Computed values

Crystal & Symmetry & System & Theory & Surface energy per unit area [J m-2] \\
\hline
C40 VSi2(11-20) surface & P6222 & 7.5 Å slab & r²SCAN & 2.3 \\